Calculated properties

## AlCuRh₂ (space group P4/mmm, #123)
PBEsol results
formation enthalpy: -0.52 eV/atom

## IrSrGe₂ (space group R-3m, #166)
HSE06 results
elastic stiffness coefficient c13: 48.14 GPa
elastic stiffness coefficient c33: 91.95 GPa
elastic stiffness coefficient c44: 43.83 GPa
isotropic Poisson ratio (VRH): 0.329
longitudinal wave speed c_L in a polycrystal: 3.949 km/s
polycrystalline shear wave velocity: 1.995 km/s

## Ti₂C (space group P4₂/mnm, #136)
r²SCAN results
ρ_calc: 4.537 g/cm³
mean distance to the closest neighbouring atom: 2.118 Å
unit-cell edge length a: 5.016 Å
c: 3.135 Å
mean distance d_avg of the 3 nearest atoms from the Ti site: 2.120 Å

## Sn₂Ni₂PbO₇ (space group I4/mmm, #139), cell parameters taken from BaNi₂Sn₂O₇
PBEsol results
frequency of the lowest Γ-point optical mode (negative values denote imaginary frequencies): -82.27 1/cm

## GeSi3O8 (space group Cmmm)
r²SCAN results
unit-cell edge length a: 5.973 Å
b-axis lattice constant: 6.019 Å
c: 5.445 Å
ρ_calc: 4.834 g/cm³
mean distance to the closest neighbouring atom: 1.775 Å

## InTl₂CsCl₆ (space group R3, #146)
HSE06 results
volume: 36.4 Å^3/atom

## AgTl2AlF6 (space group Fm-3m)
LDA results
formation enthalpy: -2.58 eV/atom

## TaAlPb₂O₆ (space group Pmm2, #25)
r²SCAN results
harmonic mean of the directional hole effective masses: 0.508 m_e